Simulation summary

Q: What does r²SCAN give for Nb3NiB7 in Cmcm?
A: The mean Bader charge (Nb) is 1.45 e, the mean Bader charge (Ni) is 0.20 e and the mean Bader charge (B) is -0.65 e.

Q: What does r²SCAN give for orthorhombic Zr3SnN in #63?
A: The mean Bader charge (Zr) is 1.23 e, the mean Bader charge (Sn) is -1.72 e and the mean Bader charge (N) is -1.97 e.